Ge(100)-(2×1), with one H on each dimer atom, etch step (*Ge)2Ge(OH)2 + H2O(g) → (*Ge)Ge(OH)3 + *GeH (H2O breaking the Ge-Ge back bond; once the site has reacted with 1 H2O), 1.28 nm² cell / r2SCAN+rVV10 / change in zero-point energy from the adsorbed reactant to the transition state: -0.18 eV / ΔZPE (separated reactants → TS): -0.07 eV / ZPE(adsorbed reactant state) − ZPE(separated reactants): 0.11 eV / ΔZPE of reaction, from isolated reactants to product: 0.00 eV
clean InAs (111)B substrate with the (2×2) surface structure, reaction Al(CH3)3(g) → Al(CH3)2* + CH3* (dissociative adsorption) at two atoms of one trimer (bare As and bare As), 1.92 nm² cell / r2SCAN+rVV10 / difference in zero-point energy between the transition state and the adsorbed state: 0.01 eV / ZPE(TS) − ZPE(separated reactants): 0.05 eV / change in the pre-reaction adsorption energy on including ZPE: 0.04 eV